* Si–Ge bond cleavage in SiH3-GeH3 (a cluster model of SiGe) by NH2O⁻ in aqueous solution, 3 extra explicit H2O, [etchant] = 1 M, associative pathway: ωB97M-V/SMD//B3LYP-D4 (remark: this method missed its lab check; no saddle was found, so a constrained structure stands in for it) electronic energy change from the isolated reactants to transition state 2 (Si-Ge bond dissociation) -38.0 kJ mol⁻¹